Simulation summary

## In2PAs (P-4m2, no. 115), (001)-plane biaxial strain: +2%, cell clamped out of plane
GFN1-xTB (tight binding) results
E(ε) − E(0): 8.266 meV/atom
mean in-plane normal stress in the tension-positive convention: 2.314 GPa

## tetragonal GeO2, ε_[001] = -3%, uniaxial
PET-OMAD-S (machine-learned potential) results
E(ε) − E(0): 11.64 meV/atom
uniaxial stress (+ tensile, − compressive): -13.38 GPa

## Al4GaP7N12 (P3m1, no. 156)
PET-OMat-S (machine-learned potential) results
E_form: -0.06 eV atom⁻¹

## AlBNAs (R3m), on the lattice of AlBNP
r2SCAN results
DOS near EF (about ±0.2 eV): 0.229 states/eV per atom

## Mg4SSeTe2 (P-42m, no. 111), (001)-plane biaxial strain: -1%
PBEsol results
(001) out-of-plane strain: 1.461 %

## Ca3NiReSe7 (I4mm, no. 107), under an applied pressure of 3 GPa
PBE results
calculated electronic band gap: 0.00 eV

## AsSbSeTe2, sheet
HSE06 results
calculated smallest direct gap: 0.915 eV

## Fe2PtNi (P2/m), -1.5% biaxial strain in the (001) plane
PET-OMat-S (machine-learned potential) results
volume per atom: 12.4 Å³/atom

## wurtzite BeO (P63mc)
PBEsol results
lattice parameter along the a axis: 2.696 Å
lattice constant c: 4.378 Å
D_calc: 3.014 g/cm³
nearest-neighbor distance averaged over all atoms: 1.646 Å
d_min(Be–any atom): 1.646 Å
experiment: a = 2.7, c = 4.38 Å (wurtzite), density 2.9 g/cm³ (293 K)

## Mg2HfZrO6 (P4/mmm)
revTPSS results
orientationally averaged effective hole mass (harmonic average): 1.604 mₑ

## Cr2FeRuN (P4/mmm, no. 123)
PBE results
elastic tensor component C33: 560.0 GPa
elastic tensor component C44: 143.7 GPa

## Ca2AsCl (P3m1, no. 156), (0001)-plane biaxial strain: +3%
PET-MAD-S 1.6 (machine-learned potential) results
volume per atom: 31.1 Å³/atom

## Na4Rh2HgSi (R3m, no. 160)
PET-OMAD-S (machine-learned potential) results
lowest zone-centre optic mode frequency (negative when imaginary): 56.78 cm^-1

## As2Se3 (C2/m, no. 12), (100)-plane biaxial strain: -1%
LDA results
calculated smallest direct gap: 0.516 eV
experiment: unstrained As2Se3 (phase not stated): smallest direct gap 2.0 eV (single crystal, 300 K, optical absorption)

## Sn2S3Se (Cm, no. 8), (100)-plane biaxial strain: +1.5%, cell clamped out of plane
PBE+D3 results
calculated smallest direct gap: 1.172 eV

## CuTi (Cmcm)
PET-MAD-S 1.6 (machine-learned potential) results
remark: doubtful: it relaxed to a cell whose proportions differ from the given one's by over 8%
incompressibility: 122 GPa

## BaSr2Ti3O9 (P-3m1, no. 164)
LDA results
calculated smallest direct gap: 1.941 eV

## AuGaSSe, sheet
PBEsol results
DOS near EF (about ±0.2 eV): 0.629 states/eV per atom

## CuAu-ordered GaAlN2
PBE results
incompressibility: 182 GPa

## La2ScV (Pmm2, no. 25)
LDA results
remark: doubtful
Fermi-surface average of vF: 1.930 10⁵ m/s

## Mg2CdZnSe4 (P3m1, no. 156)
PW91 results
orientationally averaged effective hole mass (harmonic average): 0.398 mₑ

## Rb2WCl6 (Fm-3m, no. 225), fixed Rb2WBr6 cell
PBEsol results
Voigt-Reuss-Hill Poisson ratio ν_VRH: 0.145
longitudinal sound speed in the polycrystalline material: 1.530 km/s
polycrystalline transverse sound velocity: 0.986 km/s
θD^el: 102.3 K

## GeSiS4 (I-4, no. 82), ε_[110] = +3.6%, uniaxial
HSE06 results
calculated smallest direct gap: 3.691 eV

## Al2SeS (R3m), +1.2% biaxial strain in the (0001) plane
r2SCAN+rVV10 results
calculated electronic band gap: 1.50 eV

## CdHg2Te3 (Cm, no. 8)
PBEsol results
E_form: -0.24 eV atom⁻¹

## Hf2Nb3N5 (R-3m, no. 166)
PET-MAD-S 1.6 (machine-learned potential) results
E_form: -1.48 eV atom⁻¹

## SnGe15 (P3m1, no. 156)
r2SCAN results
volume per atom: 23.6 Å³/atom

## B2NP (P-6m2, no. 187), under an applied pressure of 1.5 GPa
HSE06@PBE results
calculated electronic band gap: 0.67 eV

## Mn2Pt3Ni3 (P4mm, no. 99), ε_[100] = +1%, uniaxial
MACE-MPA-0 (machine-learned potential) results
volume per atom: 13.6 Å³/atom

## Ir3Pd (Pm-3m)
PBEsol results
D_calc: 20.03 g/cm³
nearest-neighbor distance averaged over all atoms: 2.715 Å
lattice parameter along the a axis: 3.840 Å
average distance from the Ir site to its 12 nearest neighbors: 2.715 Å

## Cr3WSb4 (P2/m, no. 10)
SCAN results
net magnetization: 1.08 μB/atom

## Li2PbNP (P4/mmm, no. 123)
PBE results
D_calc: 5.668 g/cm³
nearest-neighbor distance averaged over all atoms: 2.266 Å
lattice parameter along the a axis: 4.065 Å
lattice constant c: 4.717 Å
average distance from the P site to its 12 nearest neighbors: 3.034 Å